formula & space group & case & theory & remark & ΔE$_{sub}$ [eV] \\
\hline
Mg$_9$Si$_5$ & P6$_3$/m, No. 176 & substitutional aluminum on the silicon site (site 2 of 3), 1 in 10 & DFT (PBEsol) & - & 0.68 \\
Ti3Ge & I4/mmm & Sn substituting for Ge, 1 in 9 & HSE06 hybrid DFT & - & 0.59 \\
ilmenite-type CuVO3 & R-3 & Pb substituting for V, 1 in 8 & DFT (PBEsol) & - & 6.22 \\
HfVS4 & P-3m1 & Sb substituting for Hf, 1 in 6 & r2SCAN+D3(BJ) & - & 5.44 \\
Sc$_2$NbSi$_2$ & P4/mbm, No. 127 & substitutional hafnium on the scandium site, 1 in 12 & HSE06 hybrid DFT & - & -0.39 \\
Cd3In2GeO8 & P1 & Sb substituting for Cd (site 1 of 3), 1 in 6 & DFT-LDA & doubtful: it includes the strain energy of another functional's geometry & 0.59 \\
Mn$_2$CoAl & F$\bar{4}$3m, No. 216 & substitutional germanium on the manganese site (next to 4 Co and 4 Mn), 1 in 16 & r2SCAN meta-GGA & - & -0.21 \\
HfSeTe & P3m1 & Br substituting for Se (site 1 of 4), 1 in 16 & rVV10 & - & -0.11 \\
Ga$_8$Se$_5$S$_3$ & P3m1, No. 156 & substitutional zinc on the gallium site (site 2 of 8), 1 in 24 & r2SCAN+D3(BJ) & - & 0.69 \\
Au3Zn & P-6m2 & Ga substituting for Zn, 1 in 9 & r2SCAN+D4+SOC & doubtful: it includes the strain energy of another functional's geometry & 0.00 \\
V4O3F5 & Imm2 & Ti substituting for V (next to 3 F and 3 O), 1 in 12 & r2SCAN+D3(BJ) & - & -1.47 \\
ZnSiO3 & Ibam & Ni substituting for Si, 1 in 8 & DFT (PBEsol) & - & 8.91 \\